DFT results

Fe2Sc3InS8 (R-3m) by DFT (PBEsol) => largest spin moment on one atom 3.273 μB
HfZrO4 (P-421m), neutral zirconium vacancy (VZr), 24-atom supercell by DFT (PBEsol) => largest spin moment on one atom 0.579 μB
Al5P3Sb2 (R3m), neutral aluminum antisite on the antimony site (AlSb) (site 2 of 2), 40-atom supercell by WC => largest spin moment on one atom 0.000 μB
GeCrTe3 (R-3), sheet, 1 layer by PBE+D3(BJ) => largest spin moment on one atom 2.821 μB